compound, symmetry, case, method, remark, result
orthorhombic PbSO₄, Pmn2₁, on the lattice of CdSO4, PBEsol, -, mh* (harmonic average over directions) 0.645 m0
hexagonal ScN, P6₃/mmc, +1.12% shear strain between [0001] and [1-100], LDA, doubtful: the gap is so narrow that the bands may be inverted, mh* (harmonic average over directions) 0.326 m0
orthorhombic TaSbO₅, Amm2, -, r2SCAN, -, mh* (harmonic average over directions) 2.041 m0
tetragonal GaAl₂BAs₄, P4̄2m, "+2.4% biaxial strain in the (001) plane, other dimensions held", LDA, -, mh* (harmonic average over directions) 0.138 m0
trigonal Mg₆S₃SeTe₂, P3m1, -, PBE, -, mh* (harmonic average over directions) 0.498 m0
tetragonal NbTaK₂O₆, P4/mmm, +1.2% shear strain between [100] and [001], r2SCAN+rVV10, doubtful, mh* (harmonic average over directions) 1.616 m0
tetragonal Ti₂SrBaO₆, I4mm, +1.5% shear strain between [001] and [100], LDA, -, mh* (harmonic average over directions) 1.123 m0
Al2TaNbO8, Pnc2, "+1.5% biaxial strain in the (100) plane, other dimensions held", r2SCAN, -, mh* (harmonic average over directions) 1.509 m0; strain-induced change in total energy 7.652 meV per atom; mean in-plane stress (negative in compression) 8.396 GPa